Calculated properties

Formula & Space group & Functional & Remark & B/G ratio & Compressional wave velocity [km s⁻¹] & Speed of sound (transverse waves) [km s⁻¹] & Debye sound velocity v_D [km s⁻¹] & Debye temperature [K] & κ_L,min [W/m·K] \\
\hline
silver metaborate (AgBO2) & I-42d, tetragonal & DFT (r2SCAN) & - & 2.40 & 6.92 & 3.58 & 4.01 & 569 & 1.8 \\
Nb2CrMn & Fm-3m, cubic & DFT (r2SCAN) & metallic, and in good metals electrons carry most of the heat & 2.70 & 6.00 & 2.99 & 3.35 & 409 & 1.1 \\
La3CoC4 & C2/m & DFT (r2SCAN) & metallic, and in good metals electrons carry most of the heat & 2.93 & 4.76 & 2.30 & 2.59 & 300 & 0.79 \\
CaGaSb & Pnma, orthorhombic & r2SCAN+rVV10 & - & 1.70 & 4.12 & 2.37 & 2.63 & 259 & 0.54 \\
C24H22O4 & P-1, triclinic & r2SCAN+rVV10 & - & 2.57 & 3.97 & 2.01 & 2.25 & 326 & 1.1 \\
Ru4RhGa5 & P4/mmm, tetragonal & DFT (r2SCAN) & metallic, and in good metals electrons carry most of the heat & 2.19 & 5.84 & 3.11 & 3.47 & 435 & 1.2 \\
LaAg5S4 & C2/m, monoclinic & DFT (r2SCAN) & - & 4.46 & 3.54 & 1.47 & 1.66 & 176 & 0.46 \\
TlSr2YCu2O7 & P4/mmm & DFT (r2SCAN) & - & 1.95 & 5.69 & 3.14 & 3.50 & 440 & 1.2 \\
LuCd3 & Cmcm, orthorhombic & DFT (r2SCAN) & metallic, and in good metals electrons carry most of the heat & 2.06 & 3.39 & 1.84 & 2.06 & 217 & 0.49 \\
CrO(SeO4) & P-1, triclinic & DFT (r2SCAN) & - & 1.33 & 6.11 & 3.74 & 4.13 & 535 & 1.4 \\
Ba2SrIn3 & Cmmm, orthorhombic & DFT (r2SCAN) & metallic, and in good metals electrons carry most of the heat & 1.79 & 2.96 & 1.68 & 1.87 & 167 & 0.32 \\
Ca2Co2Si2C & C2/m, monoclinic & DFT (r2SCAN) & metallic, and in good metals electrons carry most of the heat & 1.42 & 6.64 & 4.00 & 4.42 & 527 & 1.3 \\